Simulation summary

| Compound | Symmetry | System | Theory | Combined contribution of all aluminum atoms to the net spin magnetisation [electrons] | Combined contribution of all arsenic atoms to the net spin magnetisation [electrons] | Combined contribution of all oxygen atoms to the net spin magnetisation [electrons] |
|---|---|---|---|---|---|---|
| α-Al2O3 | R-3c | point defect As_{O}, charge 0, spin 1/2, about C2 symmetry | HSE06 | 0.12 | 0.59 | 0.29 |